First-principles data

formula & symmetry & case & method & remark & surface energy [J/m2] \\
\hline
InAlSb2 & R3m & (11-20) surface, 6.7 Å film & GGA-PBEsol & - & 0.54 \\
rhombohedral Hf₂WTiC₄ (hafnium tungsten titanium carbide) & #160 & (112̄0) surface plane, 7.9 Å film & HSE & doubtful: it includes the strain energy of another functional's geometry & 3.46 \\
LiAgMoO4 & I-4 & (100) surface, 10.1 Å film & HSE & - & 0.24 \\
BaGaSbF & P4/nmm & (100) surface, 4.8 Å film & TM & doubtful: it includes the strain energy of another functional's geometry & 0.60 \\
monoclinic Co-Ni-Au-Sn compound CoNi₂Au₃Sn₆ & #12 & (100) surface plane, 6.3 Å film & HSE & doubtful: it includes the strain energy of another functional's geometry & 1.16 \\
orthorhombic Nb-Ru-Pd compound Nb₅Ru₆Pd & #71 & (001) surface plane, 12.7 Å film & PET-OMAD-S (machine-learned potential) & - & 2.59 \\
orthorhombic Y-Au compound YAu₃ & #59 & (001) surface plane, 10.2 Å film & HSE & doubtful: it includes the strain energy of another functional's geometry & 1.26 \\
tetragonal Y-Sn compound Y₅Sn₃ & #140 & (100) surface plane, 11.9 Å film & HSE & doubtful: it includes the strain energy of another functional's geometry & 1.13 \\
monoclinic Al₂InP₂As & #8 & (010) surface plane, 8.0 Å film & PET-OMat-S (machine-learned potential) & - & 0.71 \\
monoclinic Au-Ag-Zn compound Au₆Ag₂Zn₃ & #12 & (100) surface plane, 9.2 Å film & r2SCAN+D4+SOC & - & 1.31 \\
monoclinic CaZnP (calcium zinc phosphide) & #12 & (110) surface plane, 3.7 Å film & BEEF-vdW & doubtful: it includes the strain energy of another functional's geometry & 0.82 \\
RbSrSb & P4/nmm & (100) surface, 8.4 Å film & GGA-PBEsol & - & 0.41 \\
orthorhombic V-Mo compound VMo₃ & #71 & (010) surface plane, 8.7 Å film & N12 & doubtful: it includes the strain energy of another functional's geometry & 3.08 \\
YScO3 & R-3 & (10-11) surface, 9.1 Å film & MACE-MPA-0+D3(BJ) (machine-learned potential) & - & 1.97 \\
orthorhombic YNbN₂ (yttrium niobium nitride) & #62 & (100) surface plane, 5.6 Å film & GGA-PBEsol & - & 2.67 \\
tetragonal TlS & #140 & (101) surface plane, 10.2 Å film & r²SCAN & - & 0.31 \\
hexagonal U-Cu-Ga compound UCuGa & #194 & (112̄0) surface plane, 6.9 Å film & MACE-MPA-0 (machine-learned potential) & - & 1.43 \\
orthorhombic Mg-Y-Au compound Mg₂YAu & #63 & (110) surface plane, 12.1 Å film & HSE & doubtful: it includes the strain energy of another functional's geometry & 1.12 \\
monoclinic ordered Mg₀.₅Zn₀.₅SiO₃ & #15 & (001) surface plane, 9.9 Å film & GGA-PBEsol & - & 1.25 \\
orthorhombic Nb₂B₃ (niobium boride) & #63 & (001) surface plane, 9.3 Å film & HSE12s & doubtful: it includes the strain energy of another functional's geometry & 3.35 \\
orthorhombic Ru-Co-Ni compound RuCo₄Ni & #38 & (110) surface plane, 6.4 Å film & WC & doubtful: it includes the strain energy of another functional's geometry & 3.35 \\
tetragonal ordered Li₂S₀.₅Se₀.₅ & #123 & (101) surface plane, 16.7 Å film & PET-OMat-S+D3(BJ) (machine-learned potential) & - & 0.59 \\
hexagonal Co-Sn compound Co₂Sn₃ & #194 & (0001) surface plane, 12.6 Å film & r2SCAN+rVV10 & - & 1.02 \\
orthorhombic Nb-W-Mo compound NbWMo₄ & #35 & (100) surface plane, 9.5 Å film & HISS & doubtful: it includes the strain energy of another functional's geometry & 3.89 \\
monoclinic Ga₃In₂N₃As₂ & #8 & (010) surface plane, 3.6 Å film & r²SCAN & - & 0.46 \\
hexagonal Y-Sc-Al compound YSc₂Al₆ & #191 & (101̄0) surface plane, 13.4 Å film & HSE & doubtful: it includes the strain energy of another functional's geometry & 1.33 \\
tetragonal Fe-Pt-Pd-Ni compound Fe₅PtPdNi₃ & #99 & (110) surface plane, 7.3 Å film & GGA-PBEsol & - & 2.47 \\
rhombohedral Co₅Te₆ (cobalt telluride) & #148 & (101̄1) surface plane, 16.2 Å film & MACE-MPA-0 (machine-learned potential) & - & 0.51 \\
orthorhombic In₃AgAu₂YCa₂ & #38 & (010) surface plane, 20.3 Å film & HSE & doubtful: it includes the strain energy of another functional's geometry & 0.95 \\
hexagonal Ta₃VN₄ (tantalum vanadium nitride) & #187 & (112̄0) surface plane, 4.3 Å film & SG4 & - & 3.45 \\
LaAlO3 & C2/c & (010) surface, 9.8 Å film & r²SCAN & - & 1.16 \\
ZrFeRhGa & F-43m & (110) surface, 4.3 Å film & r²SCAN & - & 1.59 \\